Co2Zn2N in P4/mmm
functional: r2SCAN+rVV10
mean atomic volume: 11 Å^3/atom

Ti2AlN in P63/mmc, +0.5% biaxial strain in the (0001) plane
functional: CHGNet 0.3.0 (machine-learned potential)
mean atomic volume: 13 Å^3/atom

Cd2SrO3 in Immm
functional: HSE06 hybrid DFT
calculated lowest direct bandgap: 2.035 eV

Zn5LaP in P4/mmm, lattice parameters set to LaPd5P values
functional: r2SCAN meta-GGA
average distance from each atom to its closest neighbor: 2.600 angstrom
mean distance between the Zn site and its first-shell neighbors: 2.870 angstrom

NaKCsSb in P-3m1
functional: r2SCAN meta-GGA
lowest q = 0 optical phonon frequency ν_opt (minus sign if imaginary): 35.83 cm^-1

AgCu2I4 in P-42m, -2.4% biaxial strain in the (001) plane
functional: r2SCAN meta-GGA
lowest q = 0 optical phonon frequency ν_opt (minus sign if imaginary): 40.29 cm^-1

CaNiGa2 in Cmcm
functional: WC
calculated E_g: 0.0 eV

MgBaSi3 in I-4m2
functional: AM05
mean atomic volume: 22 Å^3/atom